Simulation summary

Crystal & Symmetry & System & Theory & Remark & Result & expt. \\
\hline
rhombohedral Mg6SeTe5 & R3, rhombohedral & +2% biaxial strain in the (10-10) plane & HSE06 & - & computed direct band gap 2.924 eV; ΔE vs. the undeformed cell 4.844 meV atom⁻¹; average in-plane stress (tensile positive) 1.211 GPa & - \\
CuPt-ordered InAlP2 & R3m & -3% biaxial strain in the (0001) plane & HSE06 & - & computed band gap Eg 1.69 eV & Al0.5In0.5P (alloy, F-43m): smallest direct gap = 2.61 eV (film, 6e+17 carriers per cm³, p-type cladding layer in laser structure, photoreflectance) \\
hexagonal Ti6Zn2C & P-62m, hexagonal & - & HSE06 & - & electronic DOS in a window of about ±0.2 eV centered on the Fermi energy 0.631 states/eV per atom & - \\
orthorhombic silver selenate (Ag2SeO4) & Fddd, orthorhombic & - & r2SCAN0+SOC & - & computed band gap Eg 3.01 eV & - \\
trigonal WSn2S5Te & P3m1, trigonal & - & r2SCAN+D3(BJ) & - & cell volume per atom 21.9 Å^3/atom & - \\
triclinic In6Te3Se2S & P1, triclinic & - & r2SCAN+D3(BJ) & - & cell volume per atom 29.7 Å^3/atom & - \\
monoclinic W2Nb2S4TeSe3 & Pm, monoclinic & - & LAK & doubtful: it includes the strain energy of another functional's geometry & formation energy from the elements -0.76 eV atom⁻¹ & - \\
PdIn & Pm-3m & - & LDA+SOC & without LO-TO splitting & highest-frequency Γ mode without LO–TO splitting 151 cm⁻¹ & - \\